Computed values

[harmonic transition-state theory on rev-vdW-DF2] elementary step *Al(CH3)3Cl + *RuCl(CO)3 → *Ru(CH3)Cl(CO)3 + *Al(CH3)2Cl on the Ru(0001) surface (remark: this method missed its lab check on barriers; close to its periodic image, so may depend on the cell's size; the barrier may be far too high, as the path may not begin at the reactant's lowest pose; the path may not begin at the reactant's pose; only an estimate, as no saddle converged): log10 of the backward rate constant in s⁻¹ (300 °C, per site at unit coverages) = 0.4
[harmonic transition-state theory on RPBE//rev-vdW-DF2] dissociation of adsorbed O2 into 2 adsorbed O atoms on Rh(111) at an O precoverage of 9.9 nm⁻², periodic surface cell of 1.01 square nanometres (remark: the layer rearranges into a higher form than its reference, and a lower one may exist; the search may have missed a lower arrangement of the layer): log10 of the backward rate constant in s⁻¹ (300 °C, per site at unit coverages) = -0.2